- clean (100) surface of TiN, reaction AlHMe2 → C2H6Al* + H* (by C-H scission, with the H going to the surface's N; AlHMe2 = hydridodimethylaluminium), 1.16 nm² cell, gas at 10 Pa: transition-state theory on r2SCAN+rVV10 (remark: this method missed its lab check on sticking probabilities; the product can fall back, so it assumes a further step that takes 1 s; with estimated vibrations) log10 of the net rate per site in s⁻¹, ignoring competing reactions (150 °C) -16.4, log10 of the net rate per site in s⁻¹, ignoring competing reactions (250 °C) -13.4, log10 of the net rate per site in s⁻¹, ignoring competing reactions (350 °C) -11.4, log10 of the net rate per site in s⁻¹, ignoring competing reactions (450 °C) -9.9
- dissociative electron attachment to gas-phase HfF$_{2}$ yielding HfF⁻ + F: ωB97M-V//ωB97X-D3(BJ) (remark: not checked against measurements; the spin-orbit correction may lower a closed shell slightly too much) thermochemical threshold energy at 0 K 6.72 eV
- otherwise unpassivated Si(001)-(2×1) with Ge in the topmost layer, reaction SiH2CH3* → SiH(CH3)* + H* (decomposition of an adsorbed fragment; the group's H moves to a surface Ge atom that is three or more bonds from its site, and its Si atom bonds to a surface Ge atom that is two bonds from its site) at the two atoms of one dimer (Ge-SiH2CH3 and Ge-H), 2.36 nm² cell: transition-state theory on RPBE//r2SCAN+rVV10 (remark: r2SCAN+rVV10 missed its lab check on barriers; a state with two lone dangling bonds may have a lower, spin-polarized form; the saddle may be that of another motion) log10 of the rate constant of crossing the barrier in s⁻¹ (400 °C) 1.3, log10 of the rate constant of crossing the barrier in s⁻¹ (600 °C) 3.9, log10 of the rate constant of crossing the barrier in s⁻¹ (800 °C) 5.6, log10 of the rate constant of crossing the barrier in s⁻¹ (1000 °C) 6.7
- β-Si3N4(0001) with 6.0 NH2 and 6.0 NH per nm², Hf atom (in C12H30HfN3; bonded to 3 N, and to 2 N of the surface) of the adsorbed product of the step N-H* + Hf(NEt2)4 → N-Hf(NEt2)3* + HNEt2, coverage 0.67 per nm²: PBEsol ΔSCF on r2SCAN+rVV10 geometries (remark: not checked against measurements; the product may have lower forms; less sure for a transition metal in a compound) core-level Hf 4f7/2 binding-energy shift (relative to Hf bonded to 4 N in gaseous Hf(NEt2)4) -0.76 eV